First-principles data

Q: What does r2SCAN+rVV10 give for CdBiSb [P1]?
A: The number of 4d electrons per cadmium atom in filled states is 10, the occupied Cd 4d band center relative to the Fermi level is -9.10 eV, the number of 6s electrons per bismuth atom in filled states is 1.9, the occupied Bi 6s band center relative to the Fermi level is -10.95 eV, the number of 6p electrons per bismuth atom in filled states is 3.3 and the occupied Bi 6p band center relative to the Fermi level is -2.73 eV.

Task: estimate the r2SCAN+rVV10 result for Rb2NaNpS4 [P2/m].
Answer: volume per atom 27.2 Å^3/atom

Q: What does r2SCAN meta-GGA give for Mg$_6$AgGa$_2$ [C2/m]?
A: The nearest-neighbour bond length d(Mg–Ag) is 2.79 Å and the nearest-neighbour bond length d(Mg–Ga) is 2.84 Å.

Task: estimate the r2SCAN meta-GGA result for Sc$_3$MgIr$_4$ [R$\bar{3}$m].
Answer: real part of the dielectric function at 633 nm -8.2 and imaginary part of the relative permittivity at 633 nm 14

Task: estimate the r2SCAN meta-GGA result for Ni$_2$InAs [Pbcm].
Answer: plasma frequency 4.46 eV, root mean square (RMS) electron velocity on the Fermi surface 4.48 ×10⁵ m/s, product of electrical resistivity ρ and carrier mean free path λ 12.6 ×10⁻¹⁶ Ω m², minimum plasma energy ħω_p 4.09 eV, maximum plasma frequency 5.07 eV and ρλ product along the best axis 9.79 ×10⁻¹⁶ Ω m²

Task: estimate the r2SCAN+U shifted to the HSE06 gap result for Li$_2$SrUCl$_8$ [Cmmm].
Answer: n(0) 1.69, high-frequency dielectric constant 2.86, refractive index n (λ = 589 nm) 1.72, birefringence Δn at long wavelengths 0.061, refractive-index anisotropy at 589 nm 0.069 and Abbe's number 36

Q: What does r2SCAN+rVV10 give for YGaBr [P$\bar{3}$m1]?
A: The interband threshold energy E$_{ib}$ is 0.53 eV, the solar-weighted absorptance of an optically thick sample is 61 %, the fraction of daylight transmitted by a 10-nm-thick film is 35 %, the width of the photon-energy range with hyperbolic dispersion is 0.00 eV and the average interband ε₂ between 800 and 2500 nm is 4.3.

Q: What does r2SCAN meta-GGA give for Sr$_4$CaAu$_2$O$_8$ [I4/mmm]?
A: The shear modulus μ is 29.9 GPa, the Young's modulus is 81.8 GPa, the ν is 0.37, the mass density is 6.91 g/cm^3, the bulk modulus is 102 GPa and the A^U is 16.